First-principles data

crystal, space group, case, functional, remark, result
dissociative ionization of gaseous ZrClBr3 into ZrBr3 + Cl⁺ + 2 e⁻ by electron impact, -, -, r2SCAN-D4//ωB97X-D3(BJ), not checked against measurements, thermochemical threshold energy at 0 K 17.96 eV
a-InGaZnO (In:Ga:Zn = 1:2:1), -, "O atom (bonded to 2 In and 2 Ga; 3.87 Å from the defect) at interstitial H (charge +1; as a hydroxyl; nearest metals Ga at 2.5 Å, Ga at 2.5 Å, In at 2.6 Å, Ga at 2.9 Å and Ga at 3.3 Å)", r²SCAN, such values missed their lab check; a learned potential made the glass, quadrupole coupling C_Q of ¹⁷O 3.09 MHz; field-gradient asymmetry η 0.09
α-cristobalite SiO2(101) with a single-silanol density of 4.9 × 10^14 cm⁻², -, "etch step (*O)SiF3 + H2O(g) → *OH + SiF3(OH)(g) (H2O breaking the last Si-O back bond; once the site has reacted with 2 HF), periodic surface cell, 1.63 nm² in area", RPBE//r2SCAN+rVV10, not checked against measurements, "adsorption energy before reaction (negative if bound) -0.26 eV; reaction energy (from the separated reactants to the separated products) -0.14 eV; reaction energy (from the separated reactants to the adsorbed products, before desorption) -0.21 eV; desorption energy of the gaseous product 0.07 eV"
"hydroxylated monoclinic HfO2(-111), with 2.3 terminal OH and 2.3 bridging OH per nm²", -, "surface O atom (bonded to Hf, and to Si of the adsorbate; accepting an H bond from O; level with the adsorbate-free surface's top heavy atom) beside the adsorbed product of the step O-H* + Si2Cl6 → O-Si(SiCl3)Cl2* + HCl (SiCl3 = trichlorosilyl), coverage 0.76 per nm²", r2SCAN+rVV10, the product may have lower forms, bond length O-Hf 2.05 Å; bond length O-Si (to the adsorbate) 1.64 Å; hydrogen-bond length from H to its acceptor (accepted from O) 1.93 Å
N-N bond scission in adsorbed N2 to give 2 N* on Ir(211) precovered by 11.0 F nm⁻², -, slab area 1.09 × 10⁻¹⁴ cm² per cell, harmonic transition-state theory on rev-vdW-DF2, "this method missed its lab check on clean surfaces' barriers; the barrier may be too high, as the path starts above the reactants' lowest state; the layer rearranges into a higher form than its reference, and a lower one may exist", "log10 of the reaction probability per collision from the gas (300 °C, if the layer doesn't block it) -21.0"
"Si(100)-(2×1), with one Cl on each dimer atom", -, "etch step Cl2(g) → Cl (held as an anion, near the surface but with no covalent bond to it) + Cl (on a further Si and a further Si), with the surface's Si-Si parted (the first reaction of Cl2 near the Si-Si back bond of (*Si)SiCl3; once the site has reacted with 2 Cl2; Ge in place of one of the site's Si neighbours), 1.18 nm² cell", r2SCAN+rVV10, includes the strain of a crowded layer, zero-point correction to the activation barrier (from the adsorbed state) 0.01 eV; zero-point correction to the transition-state energy (relative to the separated reactants) 0.02 eV; zero-point correction to the adsorption energy before reaction 0.01 eV; zero-point correction to the reaction energy (from the separated reactants to the product) 0.03 eV
amorphous Ga2O3, -, "Ga atom (bonded to 5 O at 1.81 to 2.30 Å) (the higher in coupling of 2 such), defect-free, quenched sample 1", HSE06 on r2SCAN geometries, such values missed their lab check; a learned potential made the glass, quadrupole coupling C_Q of ⁷¹Ga 17.9 MHz
a-WO3 surface (4.1 OH nm⁻²) representing the native oxide of tungsten, -, "reaction [C5H13O2Si]* + Ru(tmm)(CO)3 → [C5H13O2Si]Ru(tmm)(CO)2* + CO (Ru(tmm)(CO)3 = tricarbonyl(trimethylenemethane)ruthenium) at a full inhibitor layer of trimethoxy(propyl)silane (bound by Si(nPr)(OMe)3 + H* → SiC5H13O2* + CH4O; 2.0 per nm²), 10 Pa gas pressure, 1.46 nm² cell", transition-state theory on r2SCAN+rVV10, not checked against measurements; an unconfirmed saddle; one patch of a glass that a learned potential made; with estimated vibrations, log10 of the prefactor of the reaction from the adsorbed state in s⁻¹ (250 °C) 13.0; log10 of the rate constant of the reaction from the adsorbed state in s⁻¹ (250 °C) -5.2
O4SiZr, "I41/amd, no. 141", "vacancy on the O sublattice (V(O)), charge -1, spin 1/2, about Cs symmetry, nucleus: O with 1 Si at 1.61 Å and 2 Zr at 2.21 to 2.26 Å, 2.26 Å from the atom with the most spin", r2SCAN on HSE06 geometries, -, net spin on the atom (in its Voronoi cell) 0.019 electrons
amorphous In-Ga-Zn oxide (In:Ga:Zn = 4:1:1), -, "O atom (bonded to 3 In and 1 Zn at 2.04 to 2.29 Å), defect-free, quenched sample 2", r2SCAN with semicore states, such values missed their lab check; a learned potential made the glass, quadrupole coupling C_Q of ¹⁷O 1.51 MHz
gaseous CrBr, -, name: chromium monobromide, r2SCAN-D4//ωB97X-D3(BJ), not checked against measurements, vertical electron affinity 1.21 eV
N substituting for O in a stack of amorphous HfO2 sandwiched between TiN(001) electrodes, -, "2.4 Å from the outermost electrode layer at interface 1, site with 2 Hf + 1 Ti nearest neighbours, areal density 8.6×10¹³ cm⁻²", HSE, one site in one model; includes another atom's leaving its site, number of Bader electrons that the electrode gains from the defect -0.42; Bader charge of the N atom -1.76 e
gas-phase reaction BHCl2 → BHCl + Cl, -, -, a collision-limit estimate on ωB97M(2)//PBE0-D3(BJ) with Lindemann falloff, not checked against measurements, "log10 of an upper bound on the rate constant in s⁻¹ (300 °C, in 100 Pa of N2) -33.6"
the reaction Ti(N(CH3)2)2Cl2* + AlH2* → Ti(N(CH3)2)2Cl* + AlH2Cl* on Al-terminated γ-TiAl(110), -, -, rev-vdW-DF2, -, Ti-Cl distance in the transition state (breaking bond) 3.40 Å; Cl-Al distance in the transition state (forming bond) 2.34 Å; magnitude of the transition state's imaginary frequency (rigid slab) 89 cm-1; net Bader charge on the adsorbate in the transition state -2.11 e; zero-point correction to the forward barrier -0.02 eV
O3 on acac-precovered Ru(0001) (1.9 acac/nm²), -, "1.59 nm² cell, acac: acetylacetonate", optB88-vdW//rev-vdW-DF2, "the same calculation in rev-vdW-DF2 missed its lab check on clean surfaces; includes a transfer of charge that depends on the cell, and is probably overstated; an adsorbed state may be short-lived; only a state on top of the layer, and a chemisorbed one may have been missed; it may split as it lands", adsorption energy (negative if bound) -0.72 eV
surface reaction COOH_ads → CO_ads + OH_ads over Rh(211), -, -, rev-vdW-DF2, not checked against measurements, reaction energy (each species adsorbed separately) -0.97 eV